Simulation summary

1. CsK2Co2F9 [P63/mmc]: r2SCAN largest spin moment on one atom 3.190 μB
2. Pd₃Au₃Sn₂ [Pmm2, No. 25], at p = 12 GPa: r2SCAN longest distance from Au to its first shell of neighbours 2.948 Å, change in volume -6.733 %